Co2Ag2SiGe3 [Pm] by GGA-PBE → average DOS within approximately ±0.4 eV of the Fermi level 0.434 states/eV per atom